{"compound": "CoSnGe", "space_group": "F-43m, cubic", "method": "r²SCAN", "formation energy [eV atom⁻¹]": 0.08}
{"compound": "RbTm₅TeS₇", "space_group": "Cm, monoclinic", "method": "r2SCAN+rVV10", "remark": "4f moments left out", "net spin moment [Bohr magnetons per atom]": 0.00}
{"compound": "ThNiGe", "space_group": "P6₃/mmc, hexagonal", "method": "r²SCAN", "modulus of rigidity (G) [GPa]": 44, "modulus of elasticity in tension [GPa]": 117}
{"compound": "LiSi2N3", "space_group": "Cc", "method": "r²SCAN", "cell volume per atom [Å³ per atom]": 9.5}